HSE06 with spin–orbit coupling run on ZnO/Mg₀.₂₅Zn₀.₇₅O, strained to Mg₀.₁₂₅Zn₀.₈₇₅O (101̄0) finished: electron barrier from the first layer into the second = 0.314 eV, calculated first layer's gap = 2.47 eV, calculated second layer's gap = 3.02 eV
HSE06 with spin–orbit coupling run on In₀.₅₆₂₅Ga₀.₄₃₇₅As₀.₃₁₂₅Sb₀.₆₈₇₅/InAs, strained to InAs (001) finished: electron barrier from the first layer into the second = -0.478 eV, hole barrier from the first layer into the second = 0.560 eV, calculated first layer's gap = 0.217 eV, calculated second layer's gap = 0.300 eV
a dielectric-dependent hybrid with spin–orbit coupling run on β-AlIn₀.₂₅Ga₀.₇₅O₃/β-Al₀.₅Ga₁.₅O₃, strained to β-Al₀.₅Ga₁.₅O₃ (2̄01) finished: electron barrier from the first layer into the second = -0.277 eV, calculated first layer's gap = 5.80 eV, calculated second layer's gap = 5.55 eV
HSE06 with spin–orbit coupling run on Al0.5625Ga0.4375P/Al0.1875Ga0.8125P on Al0.1875Ga0.8125P(001) finished: electron barrier from the first layer into the second = 0.242 eV, hole barrier from the first layer into the second = -0.219 eV, calculated first layer's gap = 2.22 eV, calculated second layer's gap = 2.24 eV
a dielectric-dependent hybrid with spin–orbit coupling run on β-Al₀.₂₅In₀.₅Ga₁.₂₅O₃/β-Al₀.₂₅Ga₁.₇₅O₃, strained to β-In₀.₂₅Ga₁.₇₅O₃ (010) finished: electron barrier from the first layer into the second = 0.422 eV, calculated first layer's gap = 4.57 eV, calculated second layer's gap = 5.05 eV
HSE06 with spin–orbit coupling run on CdS0.25Se0.75/AlSb on InAs(110) (remark: this method failed a lab check: barrier for electrons) finished: electron barrier from the first layer into the second = 1.23 eV
a dielectric-dependent hybrid with spin–orbit coupling run on β-In₀.₂₅Ga₁.₇₅O₃/β-Al₀.₂₅In₀.₂₅Ga₁.₅O₃, strained to β-Al₀.₂₅In₀.₂₅Ga₁.₅O₃ (010) finished: electron barrier from the first layer into the second = 0.203 eV, calculated first layer's gap = 4.79 eV, calculated second layer's gap = 4.94 eV
HSE06 with spin–orbit coupling run on Si₀.₇₈₁₂₅Ge₀.₂₁₈₇₅/Si₀.₉₀₆₂₅Sn₀.₀₉₃₇₅, strained to Si₀.₉₀₆₂₅Sn₀.₀₉₃₇₅ (001) finished: electron barrier from the first layer into the second = 0.0108 eV, hole barrier from the first layer into the second = -0.0463 eV, calculated first layer's gap = 0.888 eV
HSE06 with spin–orbit coupling run on GaSb/Hg₀.₃₇₅Zn₀.₆₂₅Se₀.₆₂₅Te₀.₃₇₅, strained to GaSb (110) (remark: this method failed a lab check: barrier for electrons) finished: electron barrier from the first layer into the second = -0.595 eV
HSE06 with spin–orbit coupling run on Zn₀.₁₈₇₅Cd₀.₈₁₂₅S₀.₈₁₂₅Te₀.₁₈₇₅/Hg₀.₄₃₇₅Zn₀.₅₆₂₅Se, strained to Zn₀.₁₂₅Mg₀.₈₇₅Se (001) finished: electron barrier from the first layer into the second = -0.413 eV, hole barrier from the first layer into the second = -0.298 eV, calculated first layer's gap = 1.69 eV, calculated second layer's gap = 0.975 eV
HSE06 with spin–orbit coupling run on GaAs/Al₀.₉₃₇₅Ga₀.₀₆₂₅As₀.₈₇₅P₀.₁₂₅, strained to GaAs (001) finished: electron barrier from the first layer into the second = 0.0658 eV, hole barrier from the first layer into the second = 0.594 eV, calculated first layer's gap = 1.30 eV, calculated second layer's gap = 1.96 eV
HSE06 with spin–orbit coupling run on Zn₀.₁₂₅Cd₀.₈₇₅Te/MgS₀.₁₂₅Te₀.₈₇₅, strained to Zn₀.₂₅Cd₀.₇₅Te (001) finished: electron barrier from the first layer into the second = 0.749 eV, hole barrier from the first layer into the second = 0.715 eV, calculated first layer's gap = 1.30 eV, calculated second layer's gap = 2.77 eV